crystal, symmetry, case, functional, theoretical E_gap [eV]
Al₂Cu₃Ni, "P3̄m1, trigonal", -, OFR2, 0.00
AgTiZr, "I4mm, tetragonal", +1% uniaxial strain along [100], DFT (LDA), 0.00